{"compound": "clean Ru(0001)", "system": "band of the twist of CH2 bonded to three Ru (mixed with the antisymmetric Ru-C stretch of CH2 bonded to three Ru; one mode per cell) at the reacting site after the step Me* → CH2* + H* (earlier: Me is adsorbed alone), slab model with a cell area of 1.0 nm²", "method": "r2SCAN+rVV10", "remark": "the product may have lower forms", "band composition (share of the assigned motion) [%]": 55}